Formula  Symmetry  System  Theory  Result
Sn<sub>2</sub>Ge<sub>5</sub>Se<sub>3</sub>Te<sub>4</sub>  #8  +2% biaxial strain in the (100) plane  r²SCAN  strain-induced change in total energy 5.519 meV atom⁻¹; avg. in-plane stress (+ = tension) 1.563 GPa
rhombohedral Sb2Te3  R-3m  +1.2% shear strain between [11-20] and [1-100]  r2SCAN+D3(BJ)  strain-induced change in total energy 0.425 meV atom⁻¹; τ<sub>shear</sub> 0.347 GPa
Li3VO4  P2/c  -1% uniaxial strain along [010]  PET-MAD-S 1.6+D3(BJ) (machine-learned potential)  strain-induced change in total energy 0.412 meV atom⁻¹; uniaxial stress σ (positive in tension) -1.702 GPa
In4Te3  Pnnm  -4.5% biaxial strain in the (100) plane, other dimensions held  r²SCAN  strain-induced change in total energy 34.86 meV atom⁻¹; avg. in-plane stress (+ = tension) -4.181 GPa